Calculated properties

Compound & Case & Method & Remark & Result \\
\hline
Zn2SnO4 (P4122) with F replacing 3.12% of the O atoms, i.e. 1.5×10²¹ F atoms per cm³ & periodic array of neutral dopants, site beside 3 Zn and 1 Sn, at the undoped r2SCAN lattice, site symmetry 1, no spin-orbit coupling & HSE06 on r²SCAN geometries & not checked against measurements; another form is close in energy, and other methods may prefer it & doping-induced shift of the lowest VBM-derived level -0.216 eV; VBM spectral weight (lowest split component) 8 %; energy shift upon doping of the second-lowest component of the split valence band maximum -0.005 eV; spectral weight in the next-to-lowest level arising from valence band edge splitting 76 % \\
α-Ga2O3 (R-3c) with In on 3.12% of the Ga sites (1.3×10²¹ cm⁻³) & periodic array of neutral dopants, at the undoped r2SCAN lattice, no spin-orbit coupling & TASK on r²SCAN geometries & not checked against measurements & doping-induced shift of the lowest VBM-derived level -0.060 eV; VBM spectral weight (lowest split component) 20 %; energy shift upon doping of the second-lowest component of the split valence band maximum 0.028 eV; spectral weight in the next-to-lowest level arising from valence band edge splitting 72 % \\
heavily magnesium-doped 4H-SiC (P6_3mc) with 1.56% carbon-site substitution (7.6×10²⁰ cm⁻³) & periodic array of neutral dopants, site beside 4 Si (hexagonal), at the undoped r2SCAN lattice, site symmetry m, no spin-orbit coupling & TASK on r²SCAN geometries & not checked against measurements; another form is close in energy, and other methods may prefer it & doping-induced energy shift of the lowest VBM sublevel, majority spin -0.118 eV; spectral wt. (lowest VB-edge sublevel, maj. spin) 43 %; majority-spin VB edge shift (doped − undoped), second-lowest split level -0.077 eV; majority-spin spectral weight of the second-lowest level of the split valence band edge 45 % \\
Zn2SnO4 (P4122) with W replacing 6.25% of the Zn atoms, i.e. 1.5×10²¹ W atoms per cm³ & periodic array of neutral dopants, site beside 6 O, at the undoped r2SCAN lattice, site symmetry 2, no spin-orbit coupling & LAK on r²SCAN geometries & not checked against measurements & doping-induced energy shift of the lowest VBM sublevel, majority spin -0.443 eV; spectral wt. (lowest VB-edge sublevel, maj. spin) 11 %; majority-spin VB edge shift (doped − undoped), second-lowest split level -0.084 eV; majority-spin spectral weight of the second-lowest level of the split valence band edge 43 %; majority-spin shift on doping of the third-lowest sublevel of the split valence band edge 0.011 eV; spectral weight of the third-lowest level into which the valence band edge splits, majority spin 29 % \\
Zn2SnO4 (P4122) with Sb replacing 12.5% of the Sn atoms, i.e. 1.5×10²¹ Sb atoms per cm³ & periodic array of neutral dopants, at the undoped r2SCAN lattice, no spin-orbit coupling & HSE06 on r²SCAN geometries & not checked against measurements & doping-induced shift of the lowest VBM-derived level -0.180 eV; VBM spectral weight (lowest split component) 21 %; energy shift upon doping of the second-lowest component of the split valence band maximum -0.042 eV; spectral weight in the next-to-lowest level arising from valence band edge splitting 49 %; third-lowest valence band edge sublevel shift on doping 0.014 eV; spectral weight of the third-lowest split valence-band-edge level 26 % \\
2H-stacked WSe2 (P63/mmc) in which ruthenium substitutes for 4.17% of the tungsten atoms (impurity density 6.7×10²⁰ cm⁻³) & bulk layered crystal, periodic array of neutral dopants, at the undoped r2SCAN+rVV10 lattice, site symmetry mm2, no spin-orbit coupling & TASK on r²SCAN+rVV10 geometries & not checked against measurements; another form is close in energy, and other methods may prefer it & doping-induced shift of the lowest VBM-derived level -0.100 eV; VBM spectral weight (lowest split component) 84 %; energy shift upon doping of the second-lowest component of the split valence band maximum 0.369 eV; spectral weight in the next-to-lowest level arising from valence band edge splitting 11 % \\
O-doped Ge (Fd-3m, 3.4×10²⁰ cm⁻³, 0.781 at.% substitutional O) & periodic array of neutral dopants, at the undoped r2SCAN lattice, site symmetry mm2, no spin-orbit coupling, conduction band edge taken at L & TASK on r²SCAN geometries & not checked against measurements; another form is close in energy, and other methods may prefer it; its carriers are neither clearly free nor bound; the valence band edge is ill-defined & doping-induced shift of the lowest VBM-derived level -0.170 eV; VBM spectral weight (lowest split component) 19 %; energy shift upon doping of the second-lowest component of the split valence band maximum -0.078 eV; spectral weight in the next-to-lowest level arising from valence band edge splitting 31 %; third-lowest valence band edge sublevel shift on doping -0.009 eV; spectral weight of the third-lowest split valence-band-edge level 31 % \\
substitutionally Sn-doped MgZnO2 (Pmc21, 6.25% of Mg sites, 1.3×10²¹ cm⁻³) & ordered alloy, periodic array of neutral dopants, at the undoped r2SCAN lattice, no spin-orbit coupling & LAK on r²SCAN geometries & not checked against measurements & doping-induced shift of the lowest VBM-derived level -0.101 eV; VBM spectral weight (lowest split component) 47 %; energy shift upon doping of the second-lowest component of the split valence band maximum 0.101 eV; spectral weight in the next-to-lowest level arising from valence band edge splitting 41 % \\
heavily magnesium-doped germanium (Fd-3m, 3.12% of sites substituted, 1.4×10²¹ cm⁻³) & periodic array of neutral dopants, at the undoped r2SCAN lattice, no spin-orbit coupling, conduction band edge taken at L & HSE06 on r²SCAN geometries & not checked against measurements & doping-induced shift of the lowest VBM-derived level -0.886 eV; VBM spectral weight (lowest split component) 15 %; energy shift upon doping of the second-lowest component of the split valence band maximum 0.368 eV; spectral weight in the next-to-lowest level arising from valence band edge splitting 82 % \\
3C-SiC (F-43m) containing 3.0×10²¹ cm⁻³ of substitutional Tl_Si (6.25% of the Si sublattice) & periodic array of neutral dopants, at the undoped r2SCAN lattice, no spin-orbit coupling & LAK on r²SCAN geometries & not checked against measurements; its carriers are neither clearly free nor bound; the valence band edge is ill-defined & doping-induced shift of the lowest level of the split valence band edge (minority spin) -0.567 eV; spectral weight of the lowest sublevel of the split VB edge for minority spin 37 %; energy of the second-lowest minority-spin VBM-derived level relative to the undoped VBM 0.411 eV; spectral weight of the second-lowest minority-spin level derived from the valence-band edge 53 % \\
Tl-doped 4H-SiC (P6₃mc, 1.3×10²¹ cm⁻³, 2.78% of Si sites substituted) & periodic array of neutral dopants, site beside 4 C (hexagonal), at the undoped r2SCAN lattice, site symmetry 3m, no spin-orbit coupling & r2SCAN & not checked against measurements; another form is close in energy, and other methods may prefer it; the valence band edge is ill-defined & doping-induced energy shift of the lowest VBM sublevel, majority spin -0.260 eV; spectral wt. (lowest VB-edge sublevel, maj. spin) 44 %; majority-spin VB edge shift (doped − undoped), second-lowest split level 0.218 eV; majority-spin spectral weight of the second-lowest level of the split valence band edge 51 % \\
3C-SiC (F-43m) with Ti on 6.25% of the C sites (3.0×10²¹ cm⁻³) & periodic array of neutral dopants, at the undoped r2SCAN lattice, site symmetry 3m, no spin-orbit coupling & LAK on r²SCAN geometries & not checked against measurements; the valence band edge is ill-defined & doping-induced shift of the lowest VBM-derived level -0.496 eV; VBM spectral weight (lowest split component) 39 %; energy shift upon doping of the second-lowest component of the split valence band maximum -0.451 eV; spectral weight in the next-to-lowest level arising from valence band edge splitting 22 %; third-lowest valence band edge sublevel shift on doping 1.207 eV; spectral weight of the third-lowest split valence-band-edge level 22 % \\
3C-SiC (F-43m) containing 3.0×10²¹ cm⁻³ of substitutional Zn_C (6.25% of the C sublattice) & periodic array of neutral dopants, at the undoped r2SCAN lattice, no spin-orbit coupling & HSE06 on r²SCAN geometries & not checked against measurements; the valence band edge is ill-defined & doping-induced energy shift of the lowest VBM sublevel, majority spin -0.553 eV; spectral wt. (lowest VB-edge sublevel, maj. spin) 64 %; majority-spin VB edge shift (doped − undoped), second-lowest split level 1.671 eV; majority-spin spectral weight of the second-lowest level of the split valence band edge 29 % \\
cubic SrTiO3 (Pm-3m) with Si on 6.25% of the Ti sites (1.0×10²¹ cm⁻³) & periodic array of neutral dopants, at the undoped r2SCAN lattice, no spin-orbit coupling & TASK on r²SCAN geometries & not checked against measurements & doping-induced shift of the lowest VBM-derived level -0.042 eV; VBM spectral weight (lowest split component) 17 %; energy shift upon doping of the second-lowest component of the split valence band maximum 0.079 eV; spectral weight in the next-to-lowest level arising from valence band edge splitting 81 % \\
cubic BN (F-43m) containing 2.7×10²¹ cm⁻³ substitutional Mg on B sites (3.12% site fraction) & periodic array of neutral dopants, at the undoped r2SCAN lattice, no spin-orbit coupling & HSE06 on r²SCAN geometries & not checked against measurements; its carriers are neither clearly free nor bound; the valence band edge is ill-defined & doping-induced shift of the lowest level of the split valence band edge (minority spin) -0.636 eV; spectral weight of the lowest sublevel of the split VB edge for minority spin 33 %; energy of the second-lowest minority-spin VBM-derived level relative to the undoped VBM 0.518 eV; spectral weight of the second-lowest minority-spin level derived from the valence-band edge 64 % \\
cadmium-doped GaAlAs2 (P-4m2) with [Cd_Ga] = 1.4×10²¹ cm⁻³ (12.5% of that sublattice) & ordered alloy, periodic array of neutral dopants, at the undoped r2SCAN lattice, no spin-orbit coupling & LAK on r²SCAN geometries & not checked against measurements & doping-induced shift of the lowest VBM-derived level -0.622 eV; VBM spectral weight (lowest split component) 10 %; energy shift upon doping of the second-lowest component of the split valence band maximum 0.195 eV; spectral weight in the next-to-lowest level arising from valence band edge splitting 88 % \\